Simulation summary

compound; case; method; remark; result
reaction N2* → 2 N* on Si-terminated CoSi2(111) precovered with 16.1 Si per nm²; 1.12 nm² cell; harmonic transition-state theory on rev-vdW-DF2; "this method missed its lab check on clean surfaces' barriers; the surface itself rearranges"; "log10 of the rate constant of the forward reaction in s⁻¹ at 200 °C -7.3; log10 of the rate constant of the forward reaction in s⁻¹ at 300 °C -4.5; log10 of the rate constant of the forward reaction in s⁻¹ at 400 °C -2.5; log10 of the reaction probability per gas-surface collision at 300 °C -16.9"
SiHCl* → SiH* + Cl* on Rh(111); -; harmonic transition-state theory on r2SCAN+rVV10//rev-vdW-DF2; "the same calculation in rev-vdW-DF2 missed its lab check on barriers; the slab's lower magnetic state isn't used"; "log10 of the rate constant of the forward reaction in s⁻¹ at 200 °C 11.6; log10 of the rate constant of the forward reaction in s⁻¹ at 300 °C 11.8; log10 of the rate constant of the forward reaction in s⁻¹ at 400 °C 11.9; log10 kb (s⁻¹ per site, unit coverages) at 300 °C 6.8"
cyclo[C(C(CH2)2)CHCHC(CH3)CHCH](ads) + O(ads) → cyclo[C(C(CH2)2)CCHC(CH3)CHCH](ads) + OH(ads) on Ru(10-15); -; harmonic transition-state theory on RPBE//rev-vdW-DF2; -; "200 °C forward rate constant per site at unit coverages, log10(k/s⁻¹) -6.3; 300 °C forward rate constant per site at unit coverages, log10(k/s⁻¹) -3.1; 400 °C forward rate constant per site at unit coverages, log10(k/s⁻¹) -0.8; log10 kb (s⁻¹ per site, unit coverages) at 300 °C 1.8"
CH3NHCH2* → CH3NHCH* + H* on Cu(111); -; harmonic transition-state theory on r2SCAN+rVV10//rev-vdW-DF2; the same calculation in rev-vdW-DF2 missed its lab check on barriers; "log10 of the rate constant of the forward reaction in s⁻¹ at 200 °C 4.2; log10 of the rate constant of the forward reaction in s⁻¹ at 300 °C 5.9; log10 of the rate constant of the forward reaction in s⁻¹ at 400 °C 7.1; log10 kb (s⁻¹ per site, unit coverages) at 300 °C 7.5"
reaction Co(cyclo[CCHCHCHCH])* → Co* + cyclo[CCHCHCHCH]* on Co/Si-terminated CoSi(100); -; harmonic transition-state theory on rev-vdW-DF2; "this method missed its lab check on barriers; no saddle was found on the path"; "log10 of the rate constant of the forward reaction in s⁻¹ at 200 °C -6.6; log10 of the rate constant of the forward reaction in s⁻¹ at 300 °C -2.8; log10 of the rate constant of the forward reaction in s⁻¹ at 400 °C -0.1; log10 kb (s⁻¹ per site, unit coverages) at 300 °C 8.8"
the reaction Mo(NH2)(OH)* → Mo(NH)(OH)* + H* on Mo/N-terminated β-Mo2N(001); -; harmonic transition-state theory on optB88-vdW//rev-vdW-DF2; "the same calculation in rev-vdW-DF2 missed its lab check on barriers; the program warned about an electronic state"; "log10 of the rate constant of the forward reaction in s⁻¹ at 200 °C 2.3; log10 of the rate constant of the forward reaction in s⁻¹ at 300 °C 4.3; log10 of the rate constant of the forward reaction in s⁻¹ at 400 °C 5.6; log10 kb (s⁻¹ per site, unit coverages) at 300 °C 1.4"
CH2CC(O)CHCCC* → CHCC(O)CHCCC* + H* on Ir(211); -; harmonic transition-state theory on r2SCAN+rVV10//rev-vdW-DF2; the same calculation in rev-vdW-DF2 missed its lab check on barriers; "log10 of the rate constant of the forward reaction in s⁻¹ at 200 °C 5.6; log10 of the rate constant of the forward reaction in s⁻¹ at 300 °C 7.0; log10 of the rate constant of the forward reaction in s⁻¹ at 400 °C 7.9; log10 kb (s⁻¹ per site, unit coverages) at 300 °C 3.7"
SiCl2* → SiCl* + Cl* on Ni(111); -; harmonic transition-state theory on optB88-vdW//rev-vdW-DF2; the same calculation in rev-vdW-DF2 missed its lab check on barriers; "log10 of the rate constant of the forward reaction in s⁻¹ at 200 °C 11.0; log10 of the rate constant of the forward reaction in s⁻¹ at 300 °C 11.2; log10 of the rate constant of the forward reaction in s⁻¹ at 400 °C 11.4; log10 kb (s⁻¹ per site, unit coverages) at 300 °C 7.1; log10 of the reaction probability per gas-surface collision at 300 °C 0.0"
loss of N(CH3)2 from surface-bound AlH(N(CH3)2), giving AlH* + N(CH3)2*, on Al/Ni-terminated NiAl(110); -; harmonic transition-state theory on RPBE//rev-vdW-DF2; -; "log10 of the rate constant of the forward reaction in s⁻¹ at 200 °C 0.9; log10 of the rate constant of the forward reaction in s⁻¹ at 300 °C 3.0; log10 of the rate constant of the forward reaction in s⁻¹ at 400 °C 4.4; log10 kb (s⁻¹ per site, unit coverages) at 300 °C 9.8"
loss of one H atom from adsorbed AlH(CH3)I to the Al/Sc-terminated Al3Sc(111) surface, leaving Al(CH3)I* and H*; -; harmonic transition-state theory on optB88-vdW//rev-vdW-DF2; the same calculation in rev-vdW-DF2 missed its lab check on barriers; "log10 of the rate constant of the forward reaction in s⁻¹ at 200 °C 12.9; log10 of the rate constant of the forward reaction in s⁻¹ at 300 °C 12.9; log10 of the rate constant of the forward reaction in s⁻¹ at 400 °C 13.0; log10 kb (s⁻¹ per site, unit coverages) at 300 °C 10.0; log10 of the reaction probability per gas-surface collision at 300 °C 0.0"
the reaction HCOOH* → CHOH* + O* on Mo(321); -; harmonic transition-state theory on r2SCAN+rVV10//rev-vdW-DF2; the same calculation in rev-vdW-DF2 missed its lab check on barriers; "log10 of the rate constant of the forward reaction in s⁻¹ at 200 °C 8.4; log10 of the rate constant of the forward reaction in s⁻¹ at 300 °C 9.1; log10 of the rate constant of the forward reaction in s⁻¹ at 400 °C 9.7; log10 kb (s⁻¹ per site, unit coverages) at 300 °C -1.0; log10 of the reaction probability per gas-surface collision at 300 °C 0.0"
SiF2(CH3)2* → SiF(CH3)2* + F* on W(110); -; harmonic transition-state theory on RPBE//rev-vdW-DF2; "DFT didn't follow the whole path; the reactant is unbound in this method, so this means little"; "log10 of the rate constant of the forward reaction in s⁻¹ at 200 °C 6.0; log10 of the rate constant of the forward reaction in s⁻¹ at 300 °C 7.1; log10 of the rate constant of the forward reaction in s⁻¹ at 400 °C 7.8"
reaction Ir(EtCp)* → Ir(cyclo[C(CHCH3)CHCHCHCH])* + H* on Al/Ir-terminated IrAl(110); -; harmonic transition-state theory on optB88-vdW//rev-vdW-DF2; the same calculation in rev-vdW-DF2 missed its lab check on barriers; "log10 of the rate constant of the forward reaction in s⁻¹ at 200 °C 7.3; log10 of the rate constant of the forward reaction in s⁻¹ at 300 °C 8.2; log10 of the rate constant of the forward reaction in s⁻¹ at 400 °C 8.8; log10 kb (s⁻¹ per site, unit coverages) at 300 °C 9.3"
the reaction AlH3Cl* → AlH2Cl* + H* on Al-terminated Al3Ti(110); -; harmonic transition-state theory on RPBE//rev-vdW-DF2; the saddle is mainly another motion than the bond's breaking; "log10 of the rate constant of the forward reaction in s⁻¹ at 200 °C 10.5; log10 of the rate constant of the forward reaction in s⁻¹ at 300 °C 10.8; log10 of the rate constant of the forward reaction in s⁻¹ at 400 °C 11.1; log10 kb (s⁻¹ per site, unit coverages) at 300 °C 10.0"
the reaction Ru(acac)* → Ru* + acac* on Al-terminated RuAl(100); acac: acetylacetonate; harmonic transition-state theory on RPBE//rev-vdW-DF2; no saddle, and the path may rise further; "log10 of the rate constant of the forward reaction in s⁻¹ at 200 °C 9.6; log10 of the rate constant of the forward reaction in s⁻¹ at 300 °C 10.2; log10 of the rate constant of the forward reaction in s⁻¹ at 400 °C 10.5"
the reaction C2H2* → CHC* + H* on Hf/N-terminated HfN(100); -; harmonic transition-state theory on rev-vdW-DF2; "this method missed its lab check on barriers; the program warned about an electronic state"; "log10 of the rate constant of the forward reaction in s⁻¹ at 200 °C 4.6; log10 of the rate constant of the forward reaction in s⁻¹ at 300 °C 6.1; log10 of the rate constant of the forward reaction in s⁻¹ at 400 °C 7.2; log10 kb (s⁻¹ per site, unit coverages) at 300 °C 5.2"
CH3C(C)O(ads) → CH3CO(ads) + C(ads) on Co(0001); -; harmonic transition-state theory on RPBE//rev-vdW-DF2; -; "log10 of the rate constant of the forward reaction in s⁻¹ at 200 °C 2.9; log10 of the rate constant of the forward reaction in s⁻¹ at 300 °C 4.6; log10 of the rate constant of the forward reaction in s⁻¹ at 400 °C 5.8; log10 kb (s⁻¹ per site, unit coverages) at 300 °C 9.5"
elementary step Al(C2H5)3I* + TaI4* → Al(C2H5)2I* + Ta(C2H5)I4* on Al-terminated Al3Ta(110); -; harmonic transition-state theory on optB88-vdW//rev-vdW-DF2; the same calculation in rev-vdW-DF2 missed its lab check on barriers; "200 °C forward rate constant per site at unit coverages, log10(k/s⁻¹) -4.5; 300 °C forward rate constant per site at unit coverages, log10(k/s⁻¹) -1.7; 400 °C forward rate constant per site at unit coverages, log10(k/s⁻¹) 0.3; log10 kb (s⁻¹ per site, unit coverages) at 300 °C 4.7"
*CHNH → *CNH + *H on t-WSi2(112) (tetragonal phase, Si-terminated); -; harmonic transition-state theory on r2SCAN+rVV10//rev-vdW-DF2; "the same calculation in rev-vdW-DF2 missed its lab check on barriers; the surface itself rearranges; the barrier may be too low, as DFT didn't follow the whole path"; "log10 of the rate constant of the forward reaction in s⁻¹ at 200 °C 1.5; log10 of the rate constant of the forward reaction in s⁻¹ at 300 °C 3.5; log10 of the rate constant of the forward reaction in s⁻¹ at 400 °C 4.9; log10 kb (s⁻¹ per site, unit coverages) at 300 °C 2.2"
Al(CH3)2BrCl* ⟶ Al(CH3)2Br* + Cl* at the Al-terminated (110) facet of γ-phase TiAl; -; harmonic transition-state theory on rev-vdW-DF2; "this method missed its lab check on barriers; no saddle, as the path falls straight to the products"; "log10 of the rate constant of the forward reaction in s⁻¹ at 200 °C 6.3; log10 of the rate constant of the forward reaction in s⁻¹ at 300 °C 7.3; log10 of the rate constant of the forward reaction in s⁻¹ at 400 °C 8.0; log10 kb (s⁻¹ per site, unit coverages) at 300 °C 7.3"
*SiClF → *SiF + *Cl on t-MoSi2(112) (tetragonal phase, Si-terminated); -; harmonic transition-state theory on RPBE//rev-vdW-DF2; -; "log10 of the rate constant of the forward reaction in s⁻¹ at 200 °C 8.9; log10 of the rate constant of the forward reaction in s⁻¹ at 300 °C 9.5; log10 of the rate constant of the forward reaction in s⁻¹ at 400 °C 9.9"
*SiHF2 → *SiHF + *F on C54-TiSi2(111) (Si-terminated); -; harmonic transition-state theory on r2SCAN+rVV10//rev-vdW-DF2; the same calculation in rev-vdW-DF2 missed its lab check on barriers; "log10 of the rate constant of the forward reaction in s⁻¹ at 200 °C 7.9; log10 of the rate constant of the forward reaction in s⁻¹ at 300 °C 8.7; log10 of the rate constant of the forward reaction in s⁻¹ at 400 °C 9.3; log10 kb (s⁻¹ per site, unit coverages) at 300 °C 10.4"
reaction CH3C(CH2)CH2* → tmm* + H* on N-terminated ε-TaN(10-11); tmm: trimethylenemethane; harmonic transition-state theory on rev-vdW-DF2; this method missed its lab check on barriers; "log10 of the rate constant of the forward reaction in s⁻¹ at 200 °C 7.3; log10 of the rate constant of the forward reaction in s⁻¹ at 300 °C 8.3; log10 of the rate constant of the forward reaction in s⁻¹ at 400 °C 9.1; log10 kb (s⁻¹ per site, unit coverages) at 300 °C 0.6"
reaction Ti(N(CH3)2)2(NH3)Cl* → Ti(N(CH3)2)2(NH3)* + Cl* on N/Ti-terminated TiN(100); -; harmonic transition-state theory on r2SCAN+rVV10//rev-vdW-DF2; the same calculation in rev-vdW-DF2 missed its lab check on barriers; "log10 of the rate constant of the forward reaction in s⁻¹ at 200 °C 4.2; log10 of the rate constant of the forward reaction in s⁻¹ at 300 °C 5.7; log10 of the rate constant of the forward reaction in s⁻¹ at 400 °C 6.8; log10 kb (s⁻¹ per site, unit coverages) at 300 °C 11.9"
the reaction SiCl3F* → SiCl2F* + Cl* on Si-terminated TaSi2(10-12); -; harmonic transition-state theory on optB88-vdW//rev-vdW-DF2; the same calculation in rev-vdW-DF2 missed its lab check on barriers; "log10 of the rate constant of the forward reaction in s⁻¹ at 200 °C 5.7; log10 of the rate constant of the forward reaction in s⁻¹ at 300 °C 6.8; log10 of the rate constant of the forward reaction in s⁻¹ at 400 °C 7.6; log10 kb (s⁻¹ per site, unit coverages) at 300 °C -0.5; log10 of the reaction probability per gas-surface collision at 300 °C -5.2"